L12 Cu$_3$Ag
functional: PET-OMat-S (machine-learned potential)
longitudinal speed of sound in a polycrystal: 4.329 km/s
transverse speed of sound in a polycrystal: 2.026 km/s
elastic Debye temperature: 286.6 K